DFT results

When gaseous AlH2(SH) (name: dihydrido(sulfanyl)aluminium) is calculated with ωB97X-D3(BJ), the stockholder (Hirshfeld) charge on Al is 0.46 e, the Hirshfeld partial charge of each terminal H ligand at the Al center is -0.15 e and the sum of Hirshfeld atomic charges over the SH fragment is -0.16 e. We ran ωB97X-D3(BJ) on gaseous Al(iPr)3 (name: triisopropylaluminium) and found that its stockholder (Hirshfeld) charge on Al is 0.54 e and its Hirshfeld charge on each isopropyl ligand is -0.18 e. We ran ωB97X-D3(BJ) on gaseous AlMe(SiMe3)⁻ (singlet, anion of: methyl(trimethylsilyl)aluminium) and found that its stockholder (Hirshfeld) charge on Al is -0.23 e, its sum of Hirshfeld atomic charges over the CH3 ligand is -0.36 e and its Hirshfeld charge on the trimethylsilyl ligand is -0.41 e. When gaseous AlH2(NEt2)⁺ (doublet, cation of: (diethylamido)dihydridoaluminium) is calculated with ωB97X-D3(BJ), the stockholder (Hirshfeld) charge on Al is 0.68 e, the Hirshfeld partial charge of each terminal H ligand at the Al center is -0.12 e, the Hirshfeld partial charge on the diethylamino group is 0.56 e, the Hirshfeld spin density on Al is 0.05, the Hirshfeld atomic spin population of each lone hydrogen atom on the central aluminum is 0 and the Hirshfeld spin population on the NEt2 ligand is 0.95. We ran ωB97X-D3(BJ) on gaseous AlBr⁺ (doublet, cation of: aluminium monobromide) and found that its stockholder (Hirshfeld) charge on Al is 0.91 e, its stockholder (Hirshfeld) charge on Br is 0.09 e, its Hirshfeld spin density on Al is 0.81 and its Hirshfeld spin density on Br is 0.20. We ran ωB97X-D3(BJ) on gaseous AlCl(NEtMe)⁺ (singlet, rearranged, cation of: chloro(ethylmethylamido)aluminium) and found that its stockholder (Hirshfeld) charge on Al is 0.76 e and its stockholder (Hirshfeld) charge on Cl is -0.06 e. When gaseous AlCl(NCO) (name: chloro(isocyanato)aluminium) is calculated with ωB97X-D3(BJ), the stockholder (Hirshfeld) charge on Al is 0.50 e, the stockholder (Hirshfeld) charge on Cl is -0.20 e, the Hirshfeld charge on the isocyanato ligand is -0.29 e, the Hirshfeld spin density on Al is 0.81, the Hirshfeld spin density on Cl is 0.10 and the Hirshfeld spin population on the isocyanato ligand is 0.08. When gaseous Al(vinyl)2 (name: divinylaluminium) is calculated with ωB97X-D3(BJ), the stockholder (Hirshfeld) charge on Al is 0.40 e, the Hirshfeld charge on each vinyl ligand is -0.20 e, the Hirshfeld spin density on Al is 0.78 and the Hirshfeld spin population on each vinyl ligand is 0.11.